single Mo atom adsorbed on the Ti(0001) surface at a biaxial tensile strain of 3%
functional: PBEsol
remark: functionals disagree on its spin
nearest Ti neighbor distance in the transition-state geometry of the most favorable hop: 2.28 angstrom
height above the topmost atom of the clean surface at the saddle point of the lowest-barrier hop: 1.42 angstrom
adatom spin moment magnitude (Hirshfeld) at the lowest-barrier hopping saddle point: 0.01 Bohr magnetons